DFT results

SrB2O4 in Pbcn, (102) surface, ending in half a plane of O over half a plane of B2O2, half a plane of SrO2, half a plane of B2O2, half a plane of O and Sr, from the bulk band edges; hybrid DFT (HSE06); electron affinity (EA): 1.02 eV
perovskite TmVO₃, (121) surface plane, top layer 2 O, then 2 O and O, from the bulk band edges; r²SCAN+U (remark: 4f levels left out); electron affinity (EA): 3.34 eV
Co1 Cu2 O2 S2 Sr2 in I4/mmm, (103) surface plane, top layer Sr, then Cu, from the bulk band edges; DFT (r2SCAN); electron affinity (EA): 1.65 eV
NH4Sn(SO4)F in P21/c, (001) surface, ending in HO (out of HO2) over O, NS (out of NHS), H (out of NHS), O, 2 H, F, O (out of HO2), Sn, Sn, HO2, F, O, 2 H, O, NHS, NHS, O, 2 H, O, F, HO2 and Sn, from the bulk band edges; hybrid DFT (HSE06); electron affinity (EA): 2.51 eV
Mg6 O8 Ti1 in Fm3̄m, (100) surface plane, top layer O, then Mg₄O₂, from the bulk band edges; hybrid DFT (HSE06); electron affinity (EA): 1.05 eV
caesium nickel bromide in P6₃/mmc, (112̄0) surface plane, top layer Br, then CsNiBr, from the bulk band edges; r²SCAN+U+rVV10; electron affinity (EA): 3.94 eV
Cs3 Mn1 O3 in P1̄, (010) surface plane, top layer Cs, then Cs and 2 O, from the bulk band edges; hybrid DFT (HSE06) (remark: The ionisation energy lies outside the usual range, so it may be wrong); electron affinity (EA): -1.22 eV
Mn2 Pt1 S6 in C2/m, (201̄) surface plane, top layer 3 S, then Mn₂Pt, from the bulk band edges; r²SCAN+rVV10; electron affinity (EA): 5.36 eV
CuAs2O6 in C2/c, (100) surface, ending in O over O, As and O, from the bulk band edges; DFT (r2SCAN); electron affinity (EA): 7.28 eV
Co1 O6 Ru1 Sr3 in C2/c, (110) surface plane, top layer O, then Sr and Co, from the bulk band edges; r²SCAN+U; electron affinity (EA): 2.71 eV
molybdenum dinitride in P6̄m2, (101̄2) surface plane, top layer N, then MoN, from the bulk band edges; hybrid DFT (HSE06); electron affinity (EA): 4.33 eV
double perovskite La₂CoFeO₆ in R3̄, (112̄0) surface plane, top layer 2 O, then O, from the bulk band edges; r²SCAN+U; electron affinity (EA): 3.98 eV
Zn4TeSe3 in P-43m, (100) surface, ending in half a plane of Zn over TeSe, from the bulk band edges; r²SCAN+rVV10; electron affinity (EA): 3.81 eV
Cu2 S3 Se1 Si1 Zn1 in Cm, (110) surface plane, top layer a half layer of Zn, then Se, from the bulk band edges; DFT (r2SCAN); electron affinity (EA): 3.48 eV
UH₁₂C₈O₆ in P1̄, (001) surface plane, top layer a half layer of U, then O, from the bulk band edges; hybrid DFT (HSE06); electron affinity (EA): 1.89 eV
BiGaO3 in Pcca, (001) surface, ending in half a plane of O over Ga, from the bulk band edges; hybrid DFT (HSE06); electron affinity (EA): 3.97 eV
KV(SO4)2 in C2/m, (100) surface, ending in O over O, from the bulk band edges; hybrid DFT (HSE06); electron affinity (EA): 5.14 eV
Al1 Cu2 In1 S4 in I4̄2m, (001) surface plane, top layer a half layer of Cu, then 2 S, from the bulk band edges; DFT (r2SCAN); electron affinity (EA): 4.00 eV
Cu1 In2 P1 Se2 in I4̄m2, (001) surface plane, top layer a half layer of Cu, then Se, from the bulk band edges; r²SCAN+rVV10; electron affinity (EA): 4.84 eV
ordered GaSb₀.₁₂₅As₀.₈₇₅ in F4̄3m, (110) surface plane, top layer Ga₄As₄, then Ga₄SbAs₃, from the bulk band edges; hybrid DFT (HSE06); electron affinity (EA): 4.21 eV
C₁₂H₁₀Cl₃N₂Sb in P1̄, (001) surface plane, top layer Cl, then 5 H, from the bulk band edges; r²SCAN+rVV10; electron affinity (EA): 4.01 eV
HfTiO4 in Cmmm, (010) surface, ending in O over HfTiO2, from the bulk band edges; DFT (r2SCAN); electron affinity (EA): 4.92 eV
ordered ZrSe₀.₅S₁.₅ in C2/m, (401̄) surface plane, top layer Se, then S, Zr and S, from the bulk band edges; r²SCAN+rVV10; electron affinity (EA): 5.34 eV
F6 Rh1 Sr1 in P1̄, (11̄0) surface plane, top layer F, then F and F, from the bulk band edges; DFT (r2SCAN); electron affinity (EA): 7.60 eV
FeVO₄·H₂O in P1̄, (11̄0) surface plane, top layer H (out of H2O), then OH (out of H2O) and O, from the bulk band edges; hybrid DFT (HSE06); electron affinity (EA): 4.58 eV
Mg2SnSe4 in Pnma, (100) surface, ending in Mg over 2 Se, from the bulk band edges; hybrid DFT (HSE06); electron affinity (EA): 4.65 eV
Al1 Au1 Se2 in P4₂/m, (100) surface plane, top layer a half layer of Au, then Se, from the bulk band edges; r²SCAN+rVV10; electron affinity (EA): 3.14 eV
double perovskite La₂MgIrO₆, (010) surface plane, top layer 2 O, then La, from the bulk band edges; DFT (r2SCAN); electron affinity (EA): 4.20 eV
Cd2 P3 Sb1 Sn2 in C2, (100) surface plane, top layer a half layer of P, then Cd, from the bulk band edges; r²SCAN+rVV10; electron affinity (EA): 4.74 eV
Cu2MgSiTe4 in I-42m, (101) surface, ending in half a plane of Mg over Te, from the bulk band edges; hybrid DFT (HSE06); electron affinity (EA): 4.03 eV
Ba1 Bi2 O1 Sr3 in I4mm, (107) surface plane, top layer Bi, then Sr (out of SrO) and Sr, from the bulk band edges; hybrid DFT (HSE06); electron affinity (EA): 2.94 eV
iridium triarsenide in Im3̄, (310) surface plane, top layer a half layer of Ir, then As, from the bulk band edges; hybrid DFT (HSE06); electron affinity (EA): 3.52 eV